- ordered CuI0.25Cl0.75 (P-43m): PBEsol electron band mass 0.19 m0
- PbCdS2 (P-4m2): MS2 electron band mass 0.38 m0
- CsCaH3 (Pm-3m): PBE electron band mass 0.47 m0
- GaAs, sheared by +2.25% between the [110] and [001] axes: PBE+D3(BJ) electron band mass 0.02 m0 [lab value: unstrained GaAs (zinc blende, F-43m): electron mass 0.067 m_e (0 K)]